First-principles data

pristine Ru(0001), reaction [C4H8O3P]H* + RuO4 → [C4H8O3P]ORuO2(OH)* at a full inhibitor layer of butylphosphonic acid (bound by BuPO3H2 → PC4H10O3* + ½ H2; 5.7 per nm²), surface cell area 1.57 nm², p = 10 Pa; transition-state theory on rev-vdW-DF2//r2SCAN+rVV10 (remark: not checked against measurements; each molecule is taken to wait as the bound ion; the reference layer relaxed to a lower form; with estimated vibrations); log10(k_rev/s⁻¹) at 250 °C -3.5; log10 of the reactive sticking probability at 250 °C -8.4
amorphous HfO2 surface bearing 6.7 OH groups per nm², reaction O-H* + Hf(NMe2)4 → O-Hf(NMe2)3* + HNMe2 (Hf(NMe2)4 = tetrakis(dimethylamido)hafnium) at a full inhibitor layer of butylphosphonic acid (bound by BuPO3H2 + OH* → PC4H10O3* + H2O; 3.3 per nm²), less one molecule per cell,, surface cell area 1.19 nm², p = 10 Pa; transition-state theory on HSE06-D3(BJ)//r2SCAN+rVV10 (remark: not checked against measurements; one patch of a glass that a learned potential made; other bonds change too; with estimated vibrations); log10(k_rev/s⁻¹) at 250 °C -1.6
pristine Mo(110), reaction Mo(NMe2)4 → Mo(NMe2)3* + NMe2* (Mo(NMe2)4 = tetrakis(dimethylamido)molybdenum) at a full inhibitor layer of acetic acid (bound by AcOH → C2H3O* + O* + ½ H2; 3.9 per nm²), less one molecule per cell,, surface cell area 1.54 nm², p = 10 Pa; transition-state theory on rev-vdW-DF2//r2SCAN+rVV10 (remark: not checked against measurements; each molecule is taken to wait as the bound ion; with estimated vibrations); log10(k_rev/s⁻¹) at 250 °C 5.5
amorphous SiO2 surface bearing 4.1 OH groups per nm², reaction O-H* + Ru(acac)3 → O-Ru(acac)2* + Hacac (Ru(acac)3 = tris(acetylacetonato)ruthenium) at a full inhibitor layer of acetic acid (bound by AcOH + OH* → C2H3O2* + H2O; 3.4 per nm²), less one molecule per cell,, surface cell area 1.45 nm², p = 10 Pa; transition-state theory on rev-vdW-DF2//r2SCAN+rVV10 (remark: not checked against measurements; from a constrained structure, not a true saddle; one patch of a glass that a learned potential made; the slab has a lower form; the top may be a constrained point on the way into the layer; with estimated vibrations); log10(k_rev/s⁻¹) at 250 °C 4.3; log10 of the reactive sticking probability at 250 °C -17.5
pristine Cu(111), reaction C3H7Cl2Si* → C3H7* + Cl2Si* at a full inhibitor layer of trichloro(propyl)silane (bound by Si(nPr)Cl3 → SiC3H7Cl2* + Cl*; 2.0 per nm²), 1.48 nm² supercell; transition-state theory on rev-vdW-DF2//r2SCAN+rVV10 (remark: r2SCAN+rVV10 missed its lab check on layers' densities and losses; an unconfirmed saddle; the products may lie far above their lowest places; with estimated vibrations); log10(k_rev/s⁻¹) at 250 °C 12.8
amorphous Al2O3 surface bearing 7.2 OH groups per nm², reaction [C4H7O2]* + MoCl5 → Cl* + [C4H7O2]MoCl4* at a full inhibitor layer of butanoic acid (bound by nPrCOOH + OH* → C4H7O2* + H2O; 4.5 per nm²), surface cell area 1.11 nm², p = 10 Pa; transition-state theory on rev-vdW-DF2//r2SCAN+rVV10 (remark: not checked against measurements; from a constrained structure, not a true saddle; in the adsorbed product the ligand only bridges to the surface; one patch of a glass that a learned potential made; the constraint may raise the top; the slab has a lower form; with estimated vibrations); log10(k_rev/s⁻¹) at 400 °C 6.2
bare (100) face of TiN, reaction Ru(EtCp)(dmpd) → Ru(EtCp)* + dmpd* (Ru(EtCp)(dmpd) = (2,4-dimethylpentadienyl)(ethylcyclopentadienyl)ruthenium) at a full inhibitor layer of bis(dimethylamino)dimethylsilane (bound by SiMe2(NMe2)2 → SiC4H12N* + C2H6N*; 1.1 per nm²), less one molecule per cell,, surface cell area 1.78 nm², p = 10 Pa; transition-state theory on r2SCAN+rVV10 (remark: not checked against measurements; from a constrained structure, not a true saddle; with estimated vibrations); log10(k_rev/s⁻¹) at 250 °C -12.2; log10 of the reactive sticking probability at 250 °C -17.9
pristine W(110), reaction Mo(MeCp)(CO)2(NO) → O* + C8H7MoNO2* (Mo(MeCp)(CO)2(NO) = dicarbonyl(methylcyclopentadienyl)(nitrosyl)molybdenum) at a full inhibitor layer of acetic acid (bound by AcOH → C2H3O2* + ½ H2; 7.4 per nm²), less one molecule per cell,, surface cell area 1.48 nm², p = 10 Pa; transition-state theory on r2SCAN+rVV10 (remark: not checked against measurements; a product has no bond to the surface, and might desorb; its electronic state is in doubt; with estimated vibrations); log10(k_rev/s⁻¹) at 250 °C -11.1